First-principles data

1. SiCl4 adsorbed on bare zinc-blende ZnS(110), intact molecule, surface coverage 0.82 nm^-2: r²SCAN+rVV10 (remark: at best metastable, as a reacted form is lower in r2SCAN+rVV10) net Bader charge of the adsorbate 0.02 e, adsorption-induced vacuum level shift -0.42 eV
2. H at an interstitial site in amorphous InGaZnO₄ formed by cooling at 270 K/ps, mean over 6 sites with 1 In + 1 Ga + 1 Zn around the hydroxyl's O, Fermi level at the conduction band minimum, against ½H2: HSE06 (remark: a learned potential made the glass; not checked against measurements) ΔE_f (charge +1) -0.60 eV
3. free-standing Hf₀.₅Zr₀.₅O₂ slab (parent phase: monoclinic P21/c, orientation: (111), cation layers: 5), Hf and Zr on alternating planes, each surface covered with 5 H₂O per 49 Å² cell: one-shot HSE06 on r²SCAN+rVV10 orbitals and geometries (remark: not checked against measurements; some molecules are loosely bound and turn easily; sensitive to the arrangement of H) ionisation potential shift relative to the clean slab (measured from the bulk valence band maximum, averaged over the two faces) -1.85 eV
4. gaseous SiF2(OiPr), name: difluoro(isopropoxo)silicon: binary-encounter-Bethe (BEB) theory on Hartree-Fock orbitals with an ωB97M-V threshold (remark: not checked against measurements) total electron impact ionisation cross-section at 10 eV 0.0765 Å², total electron impact ionisation cross-section at 12 eV 0.243 Å², total electron impact ionisation cross-section at 15 eV 0.748 Å², total electron impact ionisation cross-section at 20 eV 2.86 Å², total electron impact ionisation cross-section at 30 eV 7.07 Å², total electron impact ionisation cross-section at 50 eV 11.2 Å²
5. MoSi₂ in I4/mmm: r2SCAN (remark: not checked against measurements) area-normalized bulk ballistic conductance G_bal/A along [010] at 300 K 0.108 ×10¹⁵ S/m²
6. an N vacancy near the interface of Si4O5N2 on Si(001), 0.4 Å into the amorphous Si4O5N2 from interface 1, at a site bonded to 3 Si, Fermi level at the VBM of Si, against N2 molecules: HSE06 (remark: one site in one model; the defect moves or rebonds away from this site; not checked against measurements) ΔE_f, charge state +1 2.87 eV
7. Si₂H₆(ads) → SiH₃SiH₂(ads) + H(ads) on C54 TiSi₂(111) (Si termination, CH₃CH(CH₃)O precoverage 4.4 nm⁻²), 1.36 nm² surface supercell: optB88-vdW//rev-vdW-DF2 (remark: the same calculation in rev-vdW-DF2 missed its lab check on clean surfaces' barriers; the surface itself rearranges; the layer rearranges into a higher form than its reference, and a lower one may exist; an adsorbed state may be short-lived; the layer has a lower arrangement that the search missed; counts from the reactant's rearranged layer; the top may be too high, as its layer is in a higher form than the reactant's; the search may have missed a lower arrangement of the layer; the barrier may be far too high, as the top wasn't joined to the reactant; no saddle, as the path falls straight to the products; further bonds break past the saddle) ΔE from the separately adsorbed products to the top of the proposed path 0.84 eV
8. SiHCl3 adsorbed on bare NiSi(010), in the setting Pnma, whose b is the shortest axis, coverage 0.89 per nm², intact: rev-vdW-DF2 (remark: not checked against measurements; may include a relaxation of the slab itself; the thin slab distorts; the surface is metastable, as it has a lower form; at best metastable, as a reacted form is lower in r2SCAN+rVV10) adsorption energy (negative if bound) -1.24 eV
9. gaseous In(C5Me5)Me⁺, cation of: methyl(pentamethylcyclopentadienyl)indium: ωB97M-V//ωB97X-D3(BJ) spin degeneracy of the electronic ground state 1
10. Al in Fm3̄m, uniaxial tension along [100] superimposed on a constant hydrostatic pressure of 8 GPa, other stress components relaxed, stress and strain relative to the hydrostatic state: RPBE true stress in tension at 1% strain 1.01 GPa, true stress in tension at 2.5% strain 2.50 GPa, true stress in tension at 5% strain 4.84 GPa, true stress in tension at 7.5% strain 7.03 GPa, true stress in tension at 10% strain 9.07 GPa, true stress in tension at 12.5% strain 10.8 GPa
11. c-In₂O₃, S-on-O substitution, minimum-energy configuration at every charge state: r2SCAN (remark: not checked against measurements) relaxation volume in charge state 0 13.8 Å³, minimum dE_f/dε over defect orientations for biaxial tensile strain in the (001) plane, charge state 0 -171 meV/%, largest (most positive or least negative) strain derivative of the formation energy among defect orientations, (001) biaxial tension, q = 0 -108 meV/%, rate of change of the formation energy with uniaxial-stress tensile strain along [110], q = 0, lowest value over orientations -101 meV/%, maximum ∂E_form/∂ε over orientations, uniaxial tension along [110] with lateral relaxation, charge state 0 -7 meV/%
12. hydrogenated amorphous carbon with 36 atomic percent hydrogen (simulated as C₉₆H₅₄), reaction C=C + H2O → C(OH)-CH of one molecule with one C=C bond, at one 1.33 Å bond picked as typical, with the attacked C bonded to 3 C, and the double bond's other C to 3 C at angles of 108° and 125° to the bond: r²SCAN on r²SCAN+rVV10 geometries (remark: barely checked against measurements; the glass is a bond-switching model; probably about 0.2 eV too low, to judge by coupled cluster on molecules; the highest of 2 saddles) energy of the activated complex relative to the free gas and the bare glass 2.78 eV, activation barrier ΔE‡ referenced to the molecule's most stable precursor state at the bond 2.74 eV
13. aqueous cleavage of the Hf-O bond of Hf(OH)3-OZr(OH)3 (a cluster model of doped or mixed HfO2) by H3PO4, pathway with the entering group first bound to the metal, at 1 M etchant with 3 more explicit waters: r²SCAN-D4/SMD//B3LYP-D4 (remark: this method missed its lab check; the change with temperature is unreliable; rough, as its top isn't a saddle; B3LYP-D4 and ωB97M-V disagree, so the saddle may be misplaced; the metal has fewer neighbors than in many solids, so may react far more easily than its film; the metal may hold too few waters; ωB97M-V's barriers on metals are below measured ones; forms with a further bridge, which can be much lower, were left out) log10 of the Eyring rate constant per bond (s⁻¹) at 80 °C and 1 M etchant 0.8, log10 of the Eyring rate constant per bond (s⁻¹) at 160 °C and 1 M etchant 2.8
14. atomic Cl adsorbed on Si-terminated ZrSi2(021) (axes c < a < b): rev-vdW-DF2 ΔZPE of adsorption 0.03 eV, net Bader charge of the adsorbate -0.72 e, ΔΦ_ads at an area of 0.92 nm² per adsorbate -0.07 eV, highest harmonic wavenumber of the adsorbate 273 cm⁻¹
15. Pt in place of one Ti atom 1.3 Å below the Al-terminated Al3Ti(110) surface: RPBE on rescaled rev-vdW-DF2 geometries (remark: the same calculation in rev-vdW-DF2 missed its lab check on pure metals) reaction energy ΔE for host + Pt(s) → Pt-substituted host + Ti(s) -0.22 eV, energy of the impurity at this site relative to the same kind of site 4.0 Å deep (negative means more stable here) 0.16 eV
16. substitutional defect Y_W in an unsupported 2H-WS₂ sheet one monolayer thick: rev-vdW-DF2 (remark: a further charge may be stable) q at E_F = E_VBM + E_g/2 -1 e